Sc₂NiPtPd₂ZnCd [I2₁2₁2₁, no. 24] was studied in r²SCAN, where its ΔHf equals -0.71 eV/atom.

Zn₂Mo₃O₈ [P6₃mc, no. 186] was studied in r²SCAN (remark: doubtful: it includes the strain energy of another functional's geometry), where its ΔHf equals -1.97 eV/atom.

AuSnSbTe3 [P21/m] was studied in PET-OMat-S (machine-learned potential), where its ΔHf equals -0.12 eV/atom.

Within HSE06, CoPtGe₄ [R3̄m, no. 166] (remark: doubtful: it includes the strain energy of another functional's geometry) is found to have a ΔHf of -0.17 eV/atom.